Simulation summary

- Cu₄Ag₅ in Fmmm: r²SCAN+D4 (remark: doubtful: it includes the strain energy of another functional's geometry) formation energy per atom 0.05 eV/atom
- PbF₃ in Fm-3m: PET-MAD-S 1.6 (machine-learned potential) formation energy per atom -2.30 eV/atom
- Pd₅V₂ in C2/c: PBEsol formation energy per atom -0.22 eV/atom
- Cr₆NbGe₆ in P6/mmm: MACE-MPA-0 (machine-learned potential) formation energy per atom -0.08 eV/atom
- BiSbSSe₂ in P2/m: r²SCAN+D3(BJ)-ATM+SOC formation energy per atom -0.32 eV/atom
- Ta₂Ge in I4/mcm: HSE06 (remark: doubtful: it includes the strain energy of another functional's geometry) formation energy per atom -0.40 eV/atom
- Al₅Rh₄Ir in P4/mmm: r2SCAN formation energy per atom -1.15 eV/atom
- Au₄PdCa₅ in P4/mmm: vdW-DF3-opt1 (remark: doubtful: it includes the strain energy of another functional's geometry) formation energy per atom -0.81 eV/atom
- PdCa₃Ba in I4mm: SCAN+rVV10 (remark: doubtful: it includes the strain energy of another functional's geometry) formation energy per atom -0.33 eV/atom
- Sn₂TaS₄Se₂ in Cm, sheet, layer number N = 1: MS-PBEl (remark: doubtful: it includes the strain energy of another functional's geometry) formation energy per atom -0.47 eV/atom
- Zn₄Pd₄Ba₃ in I-43m: HSE06 (remark: doubtful: it includes the strain energy of another functional's geometry) formation energy per atom -0.57 eV/atom
- Ti₂KCsO₁₂I₂ in C2: LDA (remark: doubtful: it includes the strain energy of another functional's geometry) formation energy per atom -1.83 eV/atom
- Ca2YAgSe4 in P2/m: PET-OMAD-S (machine-learned potential) formation energy per atom -1.58 eV/atom
- AlPt₂MgBa in I-4m2: r²SCAN+SOC (remark: doubtful: it includes the strain energy of another functional's geometry) formation energy per atom -0.87 eV/atom
- WTaN₂ in Pc: r2SCAN formation energy per atom -0.75 eV/atom
- SnCa₃ in P6₃/mmc: HSE06 (remark: doubtful: it includes the strain energy of another functional's geometry) formation energy per atom -0.47 eV/atom